Computed values

ScGeSb3Te7 (P3m1), Si on the Sb site (SiSb) (site 3 of 3), 1 in every 9 substituted / r2SCAN (remark: doubtful: the moment doesn't fit the electron count, so bands are partly filled on this k-mesh) / net spin magnetization integrated over the cell 0.556 μ_B / largest local spin magnetic moment μ_spin 0.090 μ_B
HfGaAl2 intermetallic (I4/mmm), neutral Hf-on-Al antisite (HfAl), 36-atom supercell, referenced to the pure elements / PBEsol / formation energy 1.18 eV
V3P (vanadium phosphide) (Pm-3n), Cl on the P site (Cl_P), 1 in every 8 substituted / HSE06 / substitution energy E_sub 4.57 eV
YScO3 (yttrium scandium oxide) (Pnma) / LDA (remark: doubtful: it includes the strain energy of another functional's geometry) / E_form -3.97 eV per atom
Sc2CF2 (R-3m), 2D sheet, 3 monolayers / HSE06+D3 / electron affinity 3.48 eV
ZnAl2SnN4 (zinc aluminum tin nitride) (Pm), Bi on the Sn site (BiSn), 1 in every 4 substituted / revM11 (remark: doubtful) / calculated maximum gap around the Fermi energy 5.799 eV
Ca2Pd3Sb (calcium palladium antimonide) (P6_3/mmc) / r2SCAN / E_form -0.83 eV per atom
Ti6PtGe2 (titanium platinum germanide) (P-62m), neutral vacant Ti site (VTi) (13-fold site), 27 atoms per supercell / HSE06 / near-Fermi-level density of states (DOS, window half-width ≈ 0.4 eV) 0.758 states/eV per atom